Crystal  System  Theory  Separation between the gallium atoms [angstrom]  Shortest Ga–H distance [angstrom]
gaseous [GaH3]2  name: gallium trihydride dimer  ωB97X-D3(BJ)  2.565  1.551